Computed values

According to PET-MAD-S 1.6+D3(BJ) (machine-learned potential), BaSrTi2O6 (I4mm) (remark: doubtful: the cell and its end members may not have kept one structure) has an E_mix (ref. BaTiO3 and SrTiO3, both P4mm) of 9.052 meV atom⁻¹.